Simulation summary

4H-SiC, Co at the Si position (Co_Si), polytype 4H, Si h-site, defect charge -2, spin 2S = 3 by PBEsol (partly with r2SCAN force constants) + T-matrix (remark: not checked against measurements; the defect's scattering is probably a little low; a weak resonance can come from the cell's size; leaves out scattering by the defect's spin or reorientation; from a small supercell, whose images affect the defect strongly) -> resonance frequency for phonon scattering 5.5 THz